Computed values

| formula | space group | case | functional | result | experiment |
|---|---|---|---|---|---|
| CsCu4S3 | P4/mmm, no. 123 | - | r²SCAN | a 3.945 angstrom; length of lattice vector c 9.698 angstrom | a = 3.975, c = 9.689 Å |
| Cs2UBr6 | Fm-3m | Gd substituting for U, 1 in 4 | GGA-PBEsol | total magnetization of the cell 12 μB; largest atomic spin magnetic moment 6.888 μB | - |
| Y2SnC | R-3m, no. 166 | - | r²SCAN | a 3.635 angstrom; length of lattice vector c 23.57 angstrom; mass per unit volume 5.697 g/cm³; average distance from each atom to its closest neighbor 2.701 angstrom; smallest interatomic separation 2.491 angstrom | - |
| BeAg2SnS4 | I-4, no. 82 | (1 0 0) slab, 11.3 Å thick layer | r2SCAN+D3(BJ) | E_vac − E_CBM 3.79 eV | - |